Simulation summary

ordered Hf0.5Zr0.5O2 (Pc), Ti_Hf-F_O, polar orthorhombic phase, Hf and Zr in alternate (001) planes, charge +1, on the O site with 2 Hf at 2.04 to 2.13 Å and 1 Zr at 2.17 Å
functional: r2SCAN
remark: such values missed their lab check, which had only other elements
initial-state Zr 3d binding-energy shift from the perfect crystal (one atom 2.8 Å from the defect's centre): 0.25 eV